hydroxylated β-Ga2O3(010), with 5.8 terminal OH and 5.8 bridging OH per nm², F atom (bonded to Mo, and to Ga of the surface; one of 3 alike) of intact adsorbed MoF6, coverage 0.73 per nm² / r²SCAN ΔSCF on r²SCAN+rVV10 geometries (remark: its lab check passed, but had no case like this; at best metastable, as a reacted form is lower; a bond of the surface opens) / F 1s BE (vs. E_vac of the adsorbate-free surface, one-point calibration to experiment): 690.53 eV
(OH + H)/Si(100)-(2×1) (one pair per dimer, all OH on one side of the row), F atom (in a molecule with no bond to the surface; bonded to Cl) of intact adsorbed ClF3, areal coverage of 0.85 per square nanometer / r²SCAN ΔSCF on r²SCAN+rVV10 geometries (remark: the surface is metastable, as it has a lower form; at best metastable, as a reacted form is lower; less sure, as electrons probably drifted into a level that the hole pulls down; a charge-transfer final state, so the main line may lie higher) / F 1s BE (vs. E_vac of the adsorbate-free surface, one-point calibration to experiment): 689.09 eV
surface-fluorinated (-111)-oriented monoclinic HfO2 (fluorine areal density 18.3 nm⁻²), surface F atom (bonded to Hf; 0.5 Å below the adsorbate-free surface's top heavy atom) beside intact adsorbed BF3, areal coverage of 0.76 per square nanometer / HSE06 ΔSCF on r²SCAN+rVV10 geometries (remark: its lab check passed, but had no case like this; the surface is metastable, as it has a lower form; a bond of the surface opens) / F 1s BE (vs. E_vac of the adsorbate-free surface, one-point calibration to experiment): 691.14 eV
bare anatase TiO2(101), F atom (bonded to Cl) of intact adsorbed ClF3, coverage 0.86 per nm² / HSE06 ΔSCF on r²SCAN+rVV10 geometries (remark: its lab check passed, but had no case like this; at best metastable, as a reacted form is lower; less sure, as electrons probably drifted into a level that the hole pulls down) / F 1s BE (vs. E_vac of the adsorbate-free surface, one-point calibration to experiment): 690.83 eV